Calculated properties

Within hybrid DFT (HSE06), an O dangling bond (backed by one Ge) with added H near the interface of GeO2 on Ge(001) (model 2) (4.3 Å into the amorphous GeO2 from interface 2) (remark: one site in one model; a lower structure may be missing; not checked against measurements) is found to have an EB for H relative to H_i 4.1 Å into a-GeO2 (EF at Ge VBM, EB > 0 bound) of 1.96 eV and a binding energy of H relative to an interstitial H 4.1 Å into the amorphous GeO2, EF at midgap of Ge (positive = bound) of 1.96 eV.